Simulation summary

When LaMg2MnH8 [P-3m1] is calculated with DFT (r2SCAN), the main component V_zz of the EFG tensor at La is -22.5 ×10²¹ V/m², the lanthanum electric field gradient (EFG) asymmetry parameter is 0.00, the abs(C_Q) for La is 112 MHz, the highest ν_NQR(La) is 24.0 MHz, the main component V_zz of the EFG tensor at Mg is 0.59 ×10²¹ V/m² and the magnesium electric field gradient (EFG) asymmetry parameter is 0.00.